Simulation summary

| crystal | system | theory | remark | energy relative to the polar Pca21 phase [meV per formula unit] |
|---|---|---|---|---|
| monoclinic P21/c HfO₂ doped with 9.38% Ti on the cation sites | zero stress, one Hf₂₉Ti₃O₆₄ special quasirandom structure (SQS) | DFT (r2SCAN) | not checked against measurements | -65.1 |
| monoclinic (P21/c) Hf0.5Zr0.5O2 with La on 6.25% of the cation sites, Al on 6.25% of the cation sites and compensating vacancies on 3.12% of the O sites | stress-free, one quasi-random Hf14Zr14La2Al2O62 cell | DFT (LDA) | not checked against measurements; the polar phase is strongly distorted | -17.5 |
| antipolar orthorhombic (Pbca) HfO2 with Lu on 12.5% of the cation sites and compensating vacancies on 3.12% of the O sites | stress-free, one quasi-random Hf28Lu4O62 cell | DFT (LDA) | not checked against measurements | -3.7 |
| vacancy-compensated antipolar Pbca-Hf₀.₅Zr₀.₅O₂ (12.5 cation% La, 6.25 cation% Ce, 3.12% of O sites vacant) | zero stress, one Hf₁₃Zr₁₃La₄Ce₂O₆₂ special quasirandom structure (SQS) | HSE06 on r2SCAN+rVV10 geometries | not checked against measurements; the polar phase is strongly distorted; the antipolar phase is strongly distorted | 9.0 |
| vacancy-compensated antipolar Pbca-Hf₀.₅Zr₀.₅O₂ (3.12 cation% La, 3.12 cation% Y, 1.56% of O sites vacant) | zero stress, one Hf₁₅Zr₁₅LaYO₆₃ special quasirandom structure (SQS) | HSE06 on r2SCAN+rVV10 geometries | not checked against measurements | -9.2 |
| antipolar Pbca-ZrO₂ with 6.25% of the host cations replaced by lead and 3.12% of the oxygen sites left vacant to compensate | zero stress, one Zr₃₀Pb₂O₆₂ special quasirandom structure (SQS) | DFT (r2SCAN) | not checked against measurements | -9.8 |
| P21/c monoclinic phase of HfO₂ with Y dopants on 6.25% of cation sites and Ta co-dopants on 6.25% | zero stress, one Hf₂₈Y₂Ta₂O₆₄ special quasirandom structure (SQS) | r2SCAN+rVV10 | not checked against measurements | -36.8 |
| N-substituted t-phase ZrO₂ (space group P42/nmc), 6.25% of anion sites N, 3.12% of O sites vacant for charge compensation | Zr₃₂O₅₈N₄ supercell, cell shape and volume relaxed to zero stress | DFT (r2SCAN) | the same calculation in r2SCAN+rVV10 missed its lab check; the polar phase is strongly distorted; a more distorted form of the stress-free polar phase is lower | -17.1 |
| Sc/F co-substituted tetragonal HfO₂ of space group P42/nmc, with Sc on 3.12% of cation sites and F on 1.56% of anion sites | zero stress, one Hf₃₁ScO₆₃F special quasirandom structure (SQS) | DFT (r2SCAN) | the same calculation in r2SCAN+rVV10 missed its lab check; the tetragonal cell has distorted in this method | 73.7 |
| t-HfO₂:Cd (P42/nmc) with 6.25% Cd on the cation sublattice and 3.12% charge-compensating V_O on the O sublattice | zero stress, one Hf₃₀Cd₂O₆₂ special quasirandom structure (SQS) | DFT (LDA) | the same calculation in r2SCAN+rVV10 missed its lab check; the tetragonal cell is distorted, and is tetragonal only on average | 0.3 |
| Al-doped t-ZrO₂ (P42/nmc) with 6.25% cation substitution, 1.56% charge-compensating and 3.12% uncompensated O vacancies per O site | zero stress, one Zr₃₀Al₂O₆₁ special quasirandom structure (SQS) | HSE06 on r2SCAN+rVV10 geometries | the same calculation in r2SCAN+rVV10 missed its lab check | 14.9 |
| Si-doped antipolar o-HfO₂ (Pbca) with Si on 3.12% of cation sites and 1.56% of O sites vacant without charge compensation | zero stress, one Hf₃₁SiO₆₃ special quasirandom structure (SQS) | DFT (r2SCAN) | not checked against measurements | -10.4 |